First-principles data

Formula, Symmetry, Case, Functional, Remark, Result, experimental value
tetragonal CeCsO2, P4/mmm, -1% uniaxial strain along [001], DFT-PBE, doubtful, density of states within about 0.2 eV of the Fermi level 0.867 states/eV per atom; spin polarisation near the Fermi level 82.62 %, -
cubic Mn2IrFe, Fm-3m, -, DFT-PBE, -, density of states within about 0.2 eV of the Fermi level 0.876 states/eV per atom; mean Fermi velocity 3.221 10⁵ m/s; spin polarisation near the Fermi level 81.37 %; largest spin moment on one atom 2.662 μB, -
rock-salt ZrC, Fm-3m, -, rVV10, -, density of states within about 0.2 eV of the Fermi level 0.155 states/eV per atom; mean Fermi velocity 5.540 10⁵ m/s; shear modulus (Hill average) 157.6 GPa; Young's modulus (Hill average) 380.3 GPa; elastic constant C11 445.4 GPa; elastic constant C12 101.5 GPa, "shear modulus 172 GPa (single crystal, 298 K), Young's modulus 400 GPa (B1), C11 472 GPa (rock salt, single crystal), C12 98.7 GPa (single crystal, 298 K, carbon-deficient, ZrC0.89 to ZrC0.94)"
cubic InTe, Fm-3m, -, LAK, -, density of states within about 0.2 eV of the Fermi level 0.516 states/eV per atom, -
monoclinic PbCoNa2O4, C2/m, -, DFT-PBE, doubtful, density of states within about 0.2 eV of the Fermi level 0.183 states/eV per atom; spin polarisation near the Fermi level -86.14 %, -
ReSSe, -, freestanding sheet, DFT (LDA), -, density of states within about 0.2 eV of the Fermi level 0.676 states/eV per atom, -
NbZr3Si4, Pmmm, -, SCAN, -, density of states within about 0.2 eV of the Fermi level 0.453 states/eV per atom, -
layered perovskite MoSr2O4, I4/mmm, +0.8% biaxial strain in the (100) plane, DFT-PBE, -, density of states within about 0.2 eV of the Fermi level 0.351 states/eV per atom, -